Computed values

crystal & symmetry & method & remark & net spin moment [Bohr magnetons per atom] \\
\hline
Ag$_3$PSe$_4$ & Pmn2$_1$ & HSE06 & - & 0.00 \\
PtCaTe$_2$Cl$_2$ & P$\bar{3}$m1 & r²SCAN+rVV10 & - & 0.00 \\
Cr$_2$BiGdO$_6$ & Pmc2$_1$ & r2SCAN & the magnetic order is undecided & 0.00 \\
Sn$_6$Ag$_3$Ir$_5$Ta$_2$Zr$_6$Ge$_2$ & I$\bar{4}$3m & HSEsol & - & 0.00 \\
Ti4Si2N7 & P-3m1 & PBEsol & - & 0.00 \\
Zn$_2$SbAs & Pca2$_1$ & r²SCAN+rVV10 & - & 0.00 \\
Pb$_2$I$_3$Cl & Pmn2$_1$ & rev-vdW-DF2 & - & 0.00 \\
N$_6$H$_{24}$Zn$_6$RhF$_{21}$ & R$\bar{3}$ & r²SCAN+rVV10 & - & 0.00 \\